First-principles data

orthorhombic Pd4Si (#65); DFT-r2SCAN; net spin moment: 0.00 μB per atom
tetragonal Al2MnSi (#102); DFT-r2SCAN; net spin moment: 0.00 μB per atom
cubic Al3Fe2Si (#227); DFT-r2SCAN; net spin moment: 0.00 μB per atom
rhombohedral MoSc6O12 (#148); DFT-HSE06; net spin moment: 0.00 μB per atom